Calculated properties

When chalcopyrite ZnGeAs2 (I-42d) is calculated with DFT-PBE, the calculated E<sub>gap</sub> is 0.0 eV. Experiment gives it a band gap of 1.15 eV (chalcopyrite, at Γ).
When a (001) slab of rocksalt BrTl (No. 225) (13.5 Å film) is calculated with PBE0@PBE, the calculated E<sub>gap</sub> is 4.2 eV. When bulk BrTl (CsCl type, Pm-3m) is measured, the band gap is 2.68 eV (indirect).
We ran DFT-PBEsol on the (110) surface of VFe2Co (P4/mmm) (6.1 Å film) (remark: doubtful) and found that its calculated E<sub>gap</sub> is 0.0 eV.
When InGa4As5 (I-4) is calculated with DFT (LDA) (remark: doubtful: the gap is so narrow that the bands may be crossed or inverted), the calculated E<sub>gap</sub> is 0.1 eV. As measured, Ga0.8In0.2As (alloy, F-43m) has a band gap of 1.13 eV (film, 300 K, direct; epitaxial single crystal on (100) GaAs, n = 1e17-1e18 cm-3, electroreflectance).
When an ultrathin sheet of zirconium selenide ZrSe<sub>2</sub> is calculated with DFT-PBEsol, the calculated E<sub>gap</sub> is 0.3 eV.
When a (100) slab of zirconium oxide ZrO<sub>2</sub> (No. 29) (7.9 Å film) is calculated with r²SCAN+rVV10 (remark: doubtful: the cells may differ in a second way, such as a distortion that only some of them made, so their differences needn't come from the stated change), the calculated E<sub>gap</sub> is 4.0 eV. In experiments on ZrO2 (phase not stated), the band gap is 5.8 eV (gate oxide).
When a (001) slab of tin carbide SnC (No. 58) (5.3 Å film) is calculated with PW91, the calculated E<sub>gap</sub> is 0.0 eV.
When C<sub>2</sub>GeSi<sub>2</sub>Sn<sub>2</sub>Ti (No. 156) is calculated with DFT-PBEsol, the calculated E<sub>gap</sub> is 0.0 eV.